Calculated properties

Q: What does HSE06+D3(BJ) give for S on O's site near the interface of amorphous Al2O3 on monolayer MoS2 (6.6 Å into the amorphous Al2O3 from interface 1, at a site bonded to 3 Al) (remark: one site in one model)?
A: The net spin moment (charge state +2) is 0.00 μB, the length of the S atom's shortest bond, to O (charge state +2) is 1.628 Å and the intrinsic atomic orbital (IAO) charge of the S atom (charge state +2) is 0.29 e.

Task: estimate the RPBE-D3(0) on r²SCAN+rVV10 geometries result for F/graphene (one F atom, pristine free-standing sheet) (permeation TS) (remark: bonds of the sheet break open).
Answer: net spin moment 0.96 μB

Task: estimate the HSE06 result for interstitial H near the interface of nitrided SiO2 on Si0.75Ge0.25(110) strained to Si (on the a-SiO2 side, 5.1 Å from interface 2, bonds: 1 O at charge +1, 1 Si at charge -1) (remark: one site in one model).
Answer: net spin moment (charge state 0) 1 μB, intrinsic atomic orbital (IAO) charge of the H atom (charge state 0) 0.01 e and largest Hirshfeld spin of one atom, on H (charge state 0) 0.84 μB

Task: estimate the HSE06 result for a •N≡Si2Ga dangling bond with an added F, near the interface of Si3N4 on polar-face GaN (1.4 Å from the Ga-face GaN (0001) interface (interface 1) into the amorphous Si3N4) (remark: one site in one model).
Answer: net spin moment (charge state 0) 0.00 μB, length of the F atom's shortest bond, to N (charge state 0) 1.434 Å and intrinsic atomic orbital (IAO) charge of the F atom (charge state 0) -0.21 e

Task: estimate the HSE06 result for defect complex of C_O and H near the interface of amorphous SiO2 on amorphous InGaZnO4 (a-InGaZnO4 side of interface 2, d = 6.4 Å) (remark: one site in one model; its depth differs with its charge).
Answer: net spin moment (charge state +3) 0.00 μB

Task: estimate the rev-vdW-DF2 on r²SCAN+rVV10 geometries result for an isolated B atom on free-standing 1L h-BN with a hexagonal six-atom pore whose 6 rim atoms are each bonded to one H (permeation TS) (remark: bonds of the sheet break open; changing places with one of the sheet's atoms may be far easier).
Answer: net spin moment 1 μB

Task: estimate the RPBE-D3(0) on r²SCAN+rVV10 geometries result for one Cl atom on free-standing monolayer 1H-MoS2 with O in place of one S of the upper face (where it lands from above).
Answer: net spin moment 1 μB

Q: What does HSE06 give for an O vacancy with 2 F atoms added near the interface between amorphous SiO2 and β-Ga2O3(-201) (1.0 Å on the β-Ga2O3 side of interface 1) (remark: one site in one model)?
A: The net spin moment (charge state +1) is 1 μB and the largest Hirshfeld spin of one atom, on O (charge state +1) is 0.81 μB.

Q: What does HSE06 give for interstitial O atom in the vicinity of the a-ZrO2/a-Al2O3 interface (at a depth of 2.6 Å in amorphous Al2O3 from interface 2, bonded to 2 Al + 1 O for q = +2 and to 3 Al for q = -2) (remark: one site in one model; the defect moves or rebonds away from this site; its depth differs with its charge)?
A: The net spin moment (charge state -2) is 0.00 μB, the length of the O atom's shortest bond, to Al (charge state -2) is 1.785 Å and the intrinsic atomic orbital (IAO) charge of the O atom (charge state -2) is -0.89 e.

Task: estimate the HSE06 result for interstitial H atom in the vicinity of the a-HfO2/a-SiO2 interface (on the a-HfO2 side, 0.8 Å from interface 1, bonds: 1 O at charge +1, 2 Hf at charge -1) (remark: one site in one model).
Answer: net spin moment (charge state -1) 0.00 μB, length of the H atom's shortest bond, to Hf (charge state -1) 1.929 Å and intrinsic atomic orbital (IAO) charge of the H atom (charge state -1) -0.27 e

Task: estimate the RPBE-D3(0) on r²SCAN+rVV10 geometries result for one Cl atom on free-standing pristine graphene (at the transition state for passing through) (remark: bonds of the sheet break open).
Answer: net spin moment 1 μB

Q: What does HSE06 give for H interstitial close to the Ge(110)/GeO2 interface (4.8 Å from interface 2 in a-GeO2, bonded to 1 O for q = +1 and to 1 O for q = -1) (remark: one site in one model; the H stays a proton, with its electrons on the stack's own atoms)?
A: The net spin moment (charge state 0) is 1 μB, the length of the H atom's shortest bond, to O (charge state 0) is 0.966 Å, the intrinsic atomic orbital (IAO) charge of the H atom (charge state 0) is 0.42 e and the largest Hirshfeld spin of one atom, on Ge (charge state 0) is 0.51 μB.

Task: estimate the HSE06+D3(BJ) result for the H interstitial near the amorphous HfO2/monolayer WSe2 interface (monolayer WSe2, 0.3 Å from interface 2, O CN = 1 at q = +1, Se CN = 1 at q = -1) (remark: one site in one model).
Answer: net spin moment (charge state 0) 1 μB, length of the H atom's shortest bond, to Se (charge state 0) 1.538 Å, intrinsic atomic orbital (IAO) charge of the H atom (charge state 0) 0.02 e and largest Hirshfeld spin of one atom, on W (charge state 0) 0.62 μB

Q: What does HSE06+D3(BJ) give for an O vacancy with added 2 H near the interface of amorphous Al2O3 on SnO(001) (at a depth of 2.7 Å in the SnO from interface 1) (remark: one site in one model)?
A: The net spin moment (charge state 0) is 0.00 μB.

Q: What does HSE06 give for a Si vacancy with added 4 H near the interface of HfO2 on Si(001) (in the silicon, 3.1 Å away from interface 1 with HfO2, top (001) face) (remark: one site in one model; its depth differs with its charge)?
A: The net spin moment (charge state +2) is 0.00 μB.

Q: What does HSE06 give for interstitial O atom in the vicinity of the a-HfO2/a-Al2O3 interface (depth of 0.9 Å in amorphous Al2O3 from interface 2, 2 O neighbor(s) in charge state +2, 2 Al and 2 Hf neighbor(s) in charge state -2) (remark: one site in one model; the defect moves or rebonds away from this site)?
A: The net spin moment (charge state -1) is 1 μB, the length of the O atom's shortest bond, to Al (charge state -1) is 1.754 Å, the intrinsic atomic orbital (IAO) charge of the O atom (charge state -1) is -0.83 e and the largest Hirshfeld spin of one atom, on O (charge state -1) is 0.51 μB.

Task: estimate the HSE06 result for oxygen vacancy (V_O) in the vicinity of the Al2O3/Si(001) interface (1.0 Angstrom into the amorphous Al2O3 layer from interface 2, the lower Si(001) surface facing Al2O3, site bonded to 2 Al + 1 Si) (remark: one site in one model).
Answer: net spin moment (charge state 0) 0.00 μB and shortest distance across the vacancy, Si-Al (charge state 0) 2.93 Å

Q: What does HSE06 give for an As vacancy near the interface of pseudomorphic Al0.25Ga0.75As on GaAs(001) (2.1 Å into the Al0.25Ga0.75As from interface 1, at a site bonded to 1 Al + 3 Ga) (remark: one site in one model)?
A: The net spin moment (charge state -2) is 1 μB, the shortest distance across the vacancy, Al-Ga (charge state -2) is 2.69 Å and the largest Hirshfeld spin of one atom, on Ga (charge state -2) is 0.27 μB.

Q: What does HSE06 give for zinc substituting for aluminum near the interface of amorphous Al2O3 on amorphous In3GaZn2O8 (a-Al2O3 side, 1.3 Å from interface 1, site with 4 O nearest neighbors) (remark: one site in one model)?
A: The net spin moment (charge state +1) is 0.00 μB, the length of the Zn atom's shortest bond, to O (charge state +1) is 1.907 Å and the intrinsic atomic orbital (IAO) charge of the Zn atom (charge state +1) is 1.55 e.

Q: What does HSE06 give for a near-interfacial B_i defect in the SiO2-on-Si(001) structure (model #2) (0.6 Å into the Si from interface 1, bonded to 2 O + 1 Si at charge +1, bonded to 2 O + 1 Si at charge -1) (remark: one site in one model)?
A: The net spin moment (charge state 0) is 1 μB, the length of the B atom's shortest bond, to O (charge state 0) is 1.346 Å, the intrinsic atomic orbital (IAO) charge of the B atom (charge state 0) is 0.37 e and the largest Hirshfeld spin of one atom, on Si (charge state 0) is 0.52 μB.

Task: estimate the HSE06 result for the oxygen-vacancy–hydrogen complex near the interface of o-Hf0.5Zr0.5O2(100) grown on a-SiO2 (in orthorhombic Hf0.5Zr0.5O2, 5.9 Å from interface 1) (remark: one site in one model).
Answer: net spin moment (charge state -1) 0.00 μB, length of the H atom's shortest bond, to Hf (charge state -1) 1.998 Å and intrinsic atomic orbital (IAO) charge of the H atom (charge state -1) -0.30 e

Q: What does HSE06 give for interstitial Zn atom in the vicinity of the a-Al2O3/a-InGaZn4O7 interface (4.0 Å into the amorphous Al2O3 from interface 1, bonded to 5 O at charge +2) (remark: one site in one model)?
A: The net spin moment (charge state +2) is 0.00 μB, the length of the Zn atom's shortest bond, to O (charge state +2) is 1.983 Å and the intrinsic atomic orbital (IAO) charge of the Zn atom (charge state +2) is 1.58 e.

Q: What does HSE06 give for an O vacancy near the interface of HfO2/SiO2 on Si(001) (model 2) (1.0 Å into the amorphous SiO2 from interface 3, the second interface of SiO2 with HfO2, at a site bonded to 2 Si) (remark: one site in one model)?
A: The net spin moment (charge state +2) is 0.00 μB and the shortest distance across the vacancy, Si-Si (charge state +2) is 5.80 Å.

Q: What does HSE06 give for interstitial H near the interface of Hf0.5Zr0.5O2/SiO2 on Si(001) (0.7 Å into the amorphous SiO2 from interface 2, the first interface of SiO2 with Hf0.5Zr0.5O2, bonded to 1 O at charge +1, bonded to 1 Hf at charge -1) (remark: one site in one model)?
A: The net spin moment (charge state +1) is 0.00 μB, the length of the H atom's shortest bond, to O (charge state +1) is 0.961 Å and the intrinsic atomic orbital (IAO) charge of the H atom (charge state +1) is 0.44 e.

Task: estimate the HSE06 result for an O vacancy near the Al2O3/In-terminated InAs(001) interface (4.5 Å into the amorphous Al2O3 from interface 2, the lower cation-terminated (001) face of InAs against Al2O3, at a site bonded to 3 Al) (remark: one site in one model).
Answer: net spin moment (charge state 0) 0.00 μB and shortest distance across the vacancy, Al-Al (charge state 0) 2.73 Å

Q: What does HSE06 give for interstitial H near the interface of Al2O3 on cation-terminated In0.5Ga0.5As(001) (0.6 Å into the amorphous Al2O3 from interface 1, the upper cation-terminated (001) face of In0.5Ga0.5As against Al2O3, bonded to 1 O at charge +1, bonded to 1 O at charge -1) (remark: one site in one model; the H stays a proton, with its electrons on the stack's own atoms)?
A: The net spin moment (charge state 0) is 1 μB, the length of the H atom's shortest bond, to O (charge state 0) is 0.965 Å, the intrinsic atomic orbital (IAO) charge of the H atom (charge state 0) is 0.38 e and the largest Hirshfeld spin of one atom, on In (charge state 0) is 0.29 μB.

Q: What does HSE06-D3(BJ) on r²SCAN+rVV10 geometries give for one NO molecule on suspended single-layer hexagonal BN with a 10-atom vacancy of two fused hexagonal rings, each of the 8 rim atoms bearing one H (at the top of the barrier to passing through, sides of the relaxed defect inequivalent, one called upper)?
A: The net spin moment is 1 μB and the computed gap between the filled and empty levels at Γ (in a periodic sheet of 94 atoms) is 2.81 eV.

Task: estimate the r2SCAN result for an Ti atom dissolved interstitially in amorphous Si2N2O (for q = +1, averaged over cells with only the lowest-energy site of each counted) (remark: a learned potential made the glass; the guest binds to a flaw of the glass in some cells).
Answer: net spin moment 1 μB

Task: estimate the HSE06 result for the Si vacancy near the interface of an Al2O3 layer on 4H-SiC(0001) (within the 4H-SiC layer, 1.4 Å from its C-polar (000-1) face adjoining Al2O3 at interface 2, site bonded to 4 C) (remark: one site in one model; the defect moves or rebonds away from this site).
Answer: net spin moment (charge state +2) 0.00 μB and shortest distance across the vacancy, C-C (charge state +2) 1.51 Å

Task: estimate the HSE06 result for a Si vacancy with N in place of C beside it near the interface of nitrided SiO2 on the polar faces of 4H-SiC (3.2 Å into the 4H-SiC from interface 1, the Si face, (0001), of 4H-SiC against nitrided SiO2) (remark: one site in one model; a broken-symmetry spin state).
Answer: net spin moment (charge state 0) 1 μB and largest Hirshfeld spin of one atom, on C (charge state 0) 0.60 μB

Task: estimate the HSE06 result for an adatom of H on free-standing monolayer ZrNCl (β) (remark: the same atoms are lower as another defect; such sites, shapes and spins missed their lab check).
Answer: net spin moment (charge +1) 0.0 μB, distance from the H atom to its nearest neighbour, Cl (charge +1) 1.30 Å, height of the H atom above the sheet's outer atomic plane (charge +1) 0.97 Å, Bader charge of the H atom (charge +1) 0.36 e, net spin moment (charge 0) 1 μB and distance from the H atom to its nearest Zr (charge 0) 5.70 Å

Task: estimate the HSE06 result for defect complex of an oxygen vacancy and an added nitrogen atom near the a-Al2O3/a-InGaZnO4 heterointerface (a-InGaZnO4 side of interface 1, d = 0.2 Å) (remark: one site in one model; the defect moves or rebonds away from this site; its depth differs with its charge).
Answer: net spin moment (charge state +5) 0.00 μB, length of the N atom's shortest bond, to O (charge state +5) 1.199 Å and intrinsic atomic orbital (IAO) charge of the N atom (charge state +5) 0.23 e